{"formula": "NbNiCuAl (110)", "sg": "No. 216", "case": "slab thickness = 10.6 Å", "xc": "HSE06", "remark": "doubtful: it includes the strain energy of another functional's geometry", "surface energy per unit area [J/m2]": 1.91}
{"formula": "Ir2Pt (100)", "sg": "No. 139", "case": "slab thickness = 5.5 Å", "xc": "PBEsol", "surface energy per unit area [J/m2]": 2.95}